DFT results

With DFT-HSE06, we obtain for a film with its surfaces parallel to the (0001) planes of CoRh2 (slab thickness ca. 13 Å, Miller indices {111} referred to the underlying cubic lattice) (remark: doubtful) a workfunction of 5.0 eV.